When Li substituting for Zn (site 2 of 3) in orthorhombic ordered SrZn2In0.5Al1.5 in C222 (substitution level 1/12) is calculated with r2SCAN+D4, the DOS within ~0.4 eV of EF is 0.377 states/eV per atom.

We ran DFT-r2SCAN on neutral Rh on the Cu site in tetragonal ScRhCu2 in P4/mmm (calculated in a cell of 32 atoms) and found that its mean outward relaxation of the nearest neighbours around the defect is 0.012 Å and its largest displacement of a host atom is 0.073 Å.

We ran DFT-PBEsol on monoclinic PtPdIn in C2/m and found that its minimum optical phonon frequency ω_min at the Γ point (imaginary modes negative) is 74.05 cm-1.

When Sc substituting for Lu in Ba2Lu2O5 in P4/mmm (1 in 8) is calculated with AM05, the calculated widest DOS gap near the Fermi level EF is 2.265 eV and the calculated energy separation between the highest filled and lowest empty states is 2.265 eV.